| formula | symmetry | case | functional | remark | result |
|---|---|---|---|---|---|
| In2Se5 | Cc | -2% strain applied along the [100] axis | r2SCAN+D3(BJ) | - | hole eff. mass (directional harmonic avg.) 1.148 m_0; elastic strain energy 1.848 meV/atom; longitudinal stress in uniaxial tension (+) or compression (−) -1.048 GPa |
| lanthanum copper oxysulfide | P4/nmm | lattice parameters set to LaCuOSe values | SCAN+rVV10 | - | hole eff. mass (directional harmonic avg.) 0.973 m_0 |
| C2H12B2N2 | P21/c | - | rVV10 | - | hole eff. mass (directional harmonic avg.) 1.988 m_0 |
| CO2 | P6222 | - | DFT (PBEsol) | doubtful | hole eff. mass (directional harmonic avg.) 1.743 m_0 |
| TiSeO | P31 | lattice parameters set to GeSeO values | TASK | - | hole eff. mass (directional harmonic avg.) 1.137 m_0 |
| C3H9ClSi | P21/m | under 4 GPa pressure | r2SCAN+D3(BJ) | - | hole eff. mass (directional harmonic avg.) 1.427 m_0 |
| carbon disulfide | P42/mnm | under 1 GPa pressure | mBJ | doubtful | hole eff. mass (directional harmonic avg.) 1.051 m_0 |
| Na4KI5 | R-3m | - | mBJ | - | hole eff. mass (directional harmonic avg.) 2.005 m_0 |
| C4Br6 | R-3m | under 4.5 GPa pressure | DFT-LDA | - | hole eff. mass (directional harmonic avg.) 0.766 m_0 |
| C4I2F6Te | C2/c | - | AM05 | doubtful | hole eff. mass (directional harmonic avg.) 7.321 m_0 |
| RbKCu2C4 | P-4m2 | under 4 GPa pressure | DFT-LDA | - | hole eff. mass (directional harmonic avg.) 3.306 m_0 |
| CaTiPb2O6 | P4mm | lattice parameters set to BaTiPb2O6 values | DFT (PBEsol) | - | hole eff. mass (directional harmonic avg.) 0.804 m_0 |
| KInSe2 | I-42d | - | DFT (PBEsol) | - | hole eff. mass (directional harmonic avg.) 0.526 m_0 |
| Ba9Te2SeC9 | P-62m | - | DFT (PBEsol) | - | hole eff. mass (directional harmonic avg.) 1.471 m_0 |
| K3SeF | Pm-3m | lattice parameters set to K3TeF values | SCAN | - | hole eff. mass (directional harmonic avg.) 0.999 m_0 |
| Hf2PtS4Se2 | Cm | - | rev-vdW-DF2 | - | hole eff. mass (directional harmonic avg.) 0.460 m_0 |